First-principles data

Formula & Symmetry & Method & Electron density-of-states effective mass (HSE06) [m0] \\
\hline
strontium sulfate & Cmcm & HSE06 with spin-orbit coupling where it matters, at 300 K & 0.51 \\